DFT results

LaPt₃B (space group P4mm, #99)
functional: GGA-PBEsol
bulk elastic modulus: 186 GPa

Au₅Cu (space group P4/mmm, #123)
functional: r²SCAN
volume: 16.5 A^3/atom

Pt₃SiGe₄ (space group R3m, #160)
functional: vdW-DF-cx
density of states N(E) averaged over approximately EF ± 0.2 eV: 0.397 states/eV per atom

TiTa₄ (space group R-3m, #166)
functional: MACE-MPA-0 (machine-learned potential)
remark: without LO-TO splitting
highest-frequency Γ mode without LO–TO splitting: 178 cm-1

TeSe₂ (space group C2, #5), -1.6% uniaxial strain along [010]
functional: HSE06+D3
lowest optical-branch frequency at the BZ center (negative for an imaginary mode): 97.30 cm-1

MnCo4InGa2 (space group Pmmm)
functional: LDA
density of states N(E) averaged over approximately EF ± 0.2 eV: 0.650 states/eV per atom
spin polarisation of the electronic states near the Fermi level: 36.90 %
maximum atom-resolved spin moment: 3.100 Bohr magnetons

SrZnCl₄ (space group I4₁/a, #88)
functional: GGA-PBEsol
computed Eg: 4.41 eV

fcc Au, -0.75% uniaxial strain along [111]
functional: optB86b-vdW
ab-plane ρ × λ: 8.436 10⁻¹⁶ Ω m²
ρ0 × λ (∥ c): 8.485 10⁻¹⁶ Ω m²

LiMg₂NS (space group P4/mmm, #123)
functional: HSE
computed min. direct gap: 3.326 eV
median energy of optical transitions: 7.064 eV

Pb3HgSe2Te2 (space group R3m)
functional: GGA-PBEsol
ΔHf: -0.34 eV atom⁻¹

Ru4RhAl5 (space group P4/m)
functional: r²SCAN
density of states N(E) averaged over approximately EF ± 0.2 eV: 0.658 states/eV per atom

L10 VIr (space group P4/mmm)
functional: GGA-PBEsol
density of states N(E) averaged over approximately EF ± 0.2 eV: 1.077 states/eV per atom
average Fermi velocity: 4.528 10⁵ m/s

ScIn2BN4 (space group C2/m)
functional: RPA@r2SCAN
ΔHf: 0.06 eV atom⁻¹

Cs₂RbAsF₆ (space group Fm-3m, #225), +0.8% uniaxial strain along [110]
functional: r²SCAN
E_strain: 0.106 meV per atom
uniaxial stress σ (positive in tension): 0.205 GPa

ZnZrTa (space group Cmme, #67)
functional: r²SCAN
remark: doubtful
density of states N(E) averaged over approximately EF ± 0.2 eV: 0.881 states/eV per atom
ħω_p (directional average): 4.623 eV
ρ0λ averaged over transport directions: 12.40 10⁻¹⁶ Ω m²

Nb₂PdSi₂ (space group Immm, #71)
functional: HSE
computed Eg: 0.00 eV